DFT results

Within RPBE on r2SCAN geometries, Sc_Ti in Ti2CN (space group I41/amd, tetragonal) (chemically ordered alloy) (remark: not checked against measurements) is found to have a solution energy (against bulk Sc and bulk Ti) of 0.32 eV.

Sb on Ni's site in NiSi (space group Pnma) (rich limits set by the pure elements or spontaneous vacancies, ignoring other compounds) was studied in PBEsol on r2SCAN geometries (remark: not checked against measurements), where its solution energy (Ni-rich, Sb from bulk Sb) equals 4.95 eV and its solution energy (Si-rich, Sb from bulk Sb) equals 3.77 eV.

Within r²SCAN, Ca_i in WN (space group Pm-3m, cubic) (remark: not checked against measurements) is found to have a solution energy (against bulk Ca) of 0.90 eV.

palladium interstitial in amorphous Ru50Ti50 (largest-void insertion with ionic relaxation, mean of the per-site values) was studied in PBEsol on r2SCAN geometries (remark: not checked against measurements; a learned potential made the glass), where its solution energy (against bulk Pd) equals -0.36 eV and its solution energy at the easiest hop's saddle (against bulk Pd) equals 0.93 eV.

Within PBEsol on r2SCAN geometries, aluminum interstitial in amorphous Ti47N33O20 (largest-void insertion with ionic relaxation, mean of the per-site values) (remark: not checked against measurements; a learned potential made the glass) is found to have a solution energy (against bulk Al) of -0.10 eV.

Within r2SCAN+rVV10 on rescaled r2SCAN geometries, Cl trapped at a vacancy of Mo in Mo2C (space group Pbcn) (Cl next to 3 Mo and 4 C, host C displaced off the lattice sites, including the vacancy's formation, Cl taken from Cl2 gas, removed Mo referred to the pure element) (remark: not checked against measurements) is found to have a solution energy (without zero-point energy) of 3.27 eV and a solution energy (with zero-point energy from r2SCAN) of 3.31 eV.

Within r2SCAN+rVV10 on rescaled r2SCAN geometries, fluorine trapped by the hafnium vacancy in HfC (space group Fm-3m, cubic) (F in a Hf vacancy surrounded by 5 Hf and 1 C, C host atoms displaced from ideal sites, vacancy creation included, F supplied from F2 gas, removed Hf to pure Hf) (remark: not checked against measurements) is found to have a solution energy (without zero-point energy) of 3.85 eV and a solution energy (with zero-point energy from r2SCAN) of 3.86 eV.

Within optB86b-vdW on r2SCAN geometries, W_Si in Mo3Si (space group Pm-3n, cubic) (Δμ_i ≤ 0 and vacancy E_f ≥ 0 as the only bounds on the rich limits, no limits from other compounds) (remark: not checked against measurements) is found to have a solution energy (Mo-rich, W from bulk W) of 0.97 eV and a solution energy (Si-rich, W from bulk W) of 2.19 eV.

Ru_Ni in Ni3Si (space group Pm-3m, cubic) (Δμ_i ≤ 0 and vacancy E_f ≥ 0 as the only bounds on the rich limits, no limits from other compounds) was studied in RPBE on r2SCAN geometries (remark: not checked against measurements), where its solution energy (Ni-rich, Ru from bulk Ru) equals 0.78 eV and its solution energy (Si-rich, Ru from bulk Ru) equals 0.21 eV.

Within r²SCAN, an extra Ag atom in amorphous La2Si2O7 (charge +1, Fermi level at mid-gap, mean over cells' lowest sites) (remark: not checked against measurements; a learned potential made the glass; the glass settled further in some cells) is found to have a solution energy (against bulk Ag) of 1.08 eV and a solution energy (against a free Ag atom) of -1.79 eV.

Within r²SCAN, Ag on V's site in VN (space group P-6m2) (remark: not checked against measurements) is found to have a solution energy (against bulk Ag and bulk V) of 7.05 eV.

Within PBE0-D3(BJ) on r2SCAN+rVV10 geometries, one Xe atom in amorphous hydrogenated silicon with 10 at.% hydrogen content (simulated as H12Si108) (deepest energy well in a single cell, centered 2.13 Å from the closest atom of the undisturbed matrix, with a closest contact of 2.62 Å between Xe and H) (remark: not checked against measurements; a learned potential made the glass) is found to have a solution energy (from the free gas, negative if bound) of 0.35 eV.

Within RPBE on r2SCAN geometries, Ir_Al in AlSc (space group Pm-3m, cubic) (Δμ_i ≤ 0 and vacancy E_f ≥ 0 as the only bounds on the rich limits, no limits from other compounds) (remark: not checked against measurements) is found to have a solution energy (Sc-rich, Ir from bulk Ir) of -2.03 eV and a solution energy (Al-rich, Ir from bulk Ir) of -1.16 eV.

Within PBEsol on r2SCAN geometries, Ni_Ru in RuSi (space group Pm-3m, cubic) (remark: not checked against measurements) is found to have a solution energy (against bulk Ni and bulk Ru) of 1.37 eV.

Within RPBE on r2SCAN geometries, Nb_Si in RhSi (space group Pnma, orthorhombic) (Δμ_i ≤ 0 and vacancy E_f ≥ 0 as the only bounds on the rich limits, no limits from other compounds) (remark: not checked against measurements) is found to have a solution energy (Rh-rich, Nb from bulk Nb) of 0.66 eV and a solution energy (Si-rich, Nb from bulk Nb) of 2.24 eV.

Be_i in NbC (space group Fm-3m, cubic) was studied in PBEsol on r2SCAN geometries (remark: not checked against measurements; the ideal crystal is unstable in this method), where its solution energy (against bulk Be) equals 2.81 eV.